Q: What does r2SCAN+rVV10 give for cubic Cs4CaSn3Cl12 in #229?
A: The average Cs Bader charge is 0.90 e, the average Ca Bader charge is 1.58 e, the average Sn Bader charge is 1.35 e and the average Cl Bader charge is -0.77 e.